{"compound": "Hf2CoPdGe2", "space_group": "P3m1", "method": "PBEsol", "product of resistivity and electron mean free path in the ab plane [10⁻¹⁶ Ω m²]": 17.85, "Poisson's ratio (Voigt–Reuss–Hill average)": 0.321, "isotropic aggregate VP [km/s]": 4.680, "aggregate shear-wave velocity VS [km/s]": 2.402, "ΘD (elastic) [K]": 317.5}
{"compound": "Zn2AgLu", "space_group": "R-3m, no. 166", "system": "using the LaAgZn2 cell parameters", "method": "PBEsol", "product of resistivity and electron mean free path in the ab plane [10⁻¹⁶ Ω m²]": 8.759, "ρλ product along [001] [10⁻¹⁶ Ω m²]": 13.42}
{"compound": "ZnRh3", "space_group": "P-6m2", "method": "PBEsol", "product of resistivity and electron mean free path in the ab plane [10⁻¹⁶ Ω m²]": 5.454, "ρλ product along [001] [10⁻¹⁶ Ω m²]": 9.561}
{"compound": "InPd2Sr", "space_group": "R-3m, no. 166", "method": "r²SCAN", "product of resistivity and electron mean free path in the ab plane [10⁻¹⁶ Ω m²]": 9.421, "ρλ product along [001] [10⁻¹⁶ Ω m²]": 23.99}
{"compound": "Ta2Ge", "space_group": "I4/mmm, no. 139", "method": "r²SCAN", "product of resistivity and electron mean free path in the ab plane [10⁻¹⁶ Ω m²]": 15.54, "ρλ product along [001] [10⁻¹⁶ Ω m²]": 11.83}
{"compound": "fcc gold", "system": "+1.5% [111] uniaxial strain", "method": "r²SCAN+D4", "product of resistivity and electron mean free path in the ab plane [10⁻¹⁶ Ω m²]": 8.408, "ρλ product along [001] [10⁻¹⁶ Ω m²]": 8.508}
{"compound": "Pd", "space_group": "Fm-3m", "system": "+1.6% uniaxial strain along [111], other dimensions held", "method": "r²SCAN", "product of resistivity and electron mean free path in the ab plane [10⁻¹⁶ Ω m²]": 4.290, "ρλ product along [001] [10⁻¹⁶ Ω m²]": 5.008, "strain energy [meV per atom]": 3.060, "uniaxial stress (tension positive) [GPa]": 3.949}
{"compound": "InPtZr", "space_group": "P63/mmc, no. 194", "method": "PBEsol", "product of resistivity and electron mean free path in the ab plane [10⁻¹⁶ Ω m²]": 18.97, "ρλ product along [001] [10⁻¹⁶ Ω m²]": 9.529, "Poisson's ratio (Voigt–Reuss–Hill average)": 0.374, "isotropic aggregate VP [km/s]": 4.171, "aggregate shear-wave velocity VS [km/s]": 1.870, "ΘD (elastic) [K]": 235.5}
{"compound": "NaCl-type lanthanum monoxide", "system": "+3% (001) biaxial strain", "method": "PBEsol", "product of resistivity and electron mean free path in the ab plane [10⁻¹⁶ Ω m²]": 9.067, "ρλ product along [001] [10⁻¹⁶ Ω m²]": 8.427, "strain energy [meV per atom]": 25.45, "average of the two in-plane principal stresses (tension taken as positive) [GPa]": 7.664}
{"compound": "Ga3AuSc2", "space_group": "P3m1, no. 156", "method": "PBEsol", "product of resistivity and electron mean free path in the ab plane [10⁻¹⁶ Ω m²]": 27.83, "ρλ product along [001] [10⁻¹⁶ Ω m²]": 70.94, "Poisson's ratio (Voigt–Reuss–Hill average)": 0.255, "isotropic aggregate VP [km/s]": 4.753, "aggregate shear-wave velocity VS [km/s]": 2.726, "ΘD (elastic) [K]": 345.0}
{"compound": "Ti2TaZn", "space_group": "P4/mmm", "method": "r²SCAN", "product of resistivity and electron mean free path in the ab plane [10⁻¹⁶ Ω m²]": 6.290, "ρλ product along [001] [10⁻¹⁶ Ω m²]": 21.09}
{"compound": "Zn3Ni2Sr", "space_group": "P6/mmm, no. 191", "method": "PBEsol", "product of resistivity and electron mean free path in the ab plane [10⁻¹⁶ Ω m²]": 13.10, "ρλ product along [001] [10⁻¹⁶ Ω m²]": 6.580, "Poisson's ratio (Voigt–Reuss–Hill average)": 0.296, "isotropic aggregate VP [km/s]": 4.643, "aggregate shear-wave velocity VS [km/s]": 2.498, "ΘD (elastic) [K]": 329.2}
{"compound": "Ni2PdPtSi2", "space_group": "P4mm, no. 99", "method": "PBEsol", "product of resistivity and electron mean free path in the ab plane [10⁻¹⁶ Ω m²]": 24.65, "ρλ product along [001] [10⁻¹⁶ Ω m²]": 34.04, "Poisson's ratio (Voigt–Reuss–Hill average)": 0.349, "isotropic aggregate VP [km/s]": 5.528, "aggregate shear-wave velocity VS [km/s]": 2.665, "ΘD (elastic) [K]": 384.6}
{"compound": "Sc2SbS", "space_group": "R3m, no. 160", "method": "r²SCAN", "product of resistivity and electron mean free path in the ab plane [10⁻¹⁶ Ω m²]": 15.67, "ρλ product along [001] [10⁻¹⁶ Ω m²]": 37.20}
{"compound": "SnGePAs", "space_group": "R3m, no. 160", "method": "r²SCAN", "product of resistivity and electron mean free path in the ab plane [10⁻¹⁶ Ω m²]": 12.97, "ρλ product along [001] [10⁻¹⁶ Ω m²]": 49.40}
{"compound": "PdPtSi", "space_group": "P4/nmm, no. 129", "method": "PBEsol", "product of resistivity and electron mean free path in the ab plane [10⁻¹⁶ Ω m²]": 29.93, "ρλ product along [001] [10⁻¹⁶ Ω m²]": 44.61, "Poisson's ratio (Voigt–Reuss–Hill average)": 0.388, "isotropic aggregate VP [km/s]": 4.732, "aggregate shear-wave velocity VS [km/s]": 2.024, "ΘD (elastic) [K]": 280.3}